Simulation summary

Calculations on the first transition state in the aqueous cleavage of the W-O bond of WO2(OH)-OWO2OH (a cluster model of WO3) by HO2⁻ (keeping its O-O bond) (3 further explicit waters, etchant at 1 mol/L, a path on which the metal first binds the new group; at this point: W-O forms) with ωB97M-V/SMD//B3LYP-D4 yield a W–O(leaving group) Wiberg bond index of 0.71 and a WBI(W–O, forming) of 0.03.

Calculations on the WO3 cluster model WO2(OH)-OWO2OH in the intermediate state of its W–O bond-breaking reaction with HF in water (no further explicit waters, etchant at 1 mol/L, a path on which the metal first binds the new group; at this point: with the bond whole and a new group other than water on the metal) with ωB97M-V/SMD//B3LYP-D4 yield a W–O(leaving group) Wiberg bond index of 0.69, an intrinsic atomic orbital (IAO) charge on the W center of 2.16 e, a partial charge on the leaving oxygen from intrinsic atomic orbital analysis of -0.80 e and a W-F Wiberg bond order (new bond) of 0.61.

Calculations on the third transition state (TS3) on the pathway in which HF2⁻ attacks WO2(OH)-OWO2OH (a cluster representing WO3) in water and cleaves its W–O bond (3 further explicit waters, etchant at 1 mol/L, a path on which the metal first binds the new group; at this point: W-O breaks) with ωB97M-V/SMD//B3LYP-D4 yield a W–O(leaving group) Wiberg bond index of 0.03 and a partial charge on the leaving oxygen from intrinsic atomic orbital analysis of -0.73 e.

Calculations on the TS2 structure on the W–O cleavage pathway of WO2(OH)-OWO2OH (a molecular model of WO3) reacting with H3PO4 in water (4 further explicit waters, etchant at 1 mol/L, a path on which the metal first binds the new group; at this point: H transfer) with ωB97M-V/SMD//B3LYP-D4 yield a W–O(leaving group) Wiberg bond index of 0.69, an intrinsic atomic orbital (IAO) charge on the W center of 2.07 e and a partial charge on the leaving oxygen from intrinsic atomic orbital analysis of -0.83 e.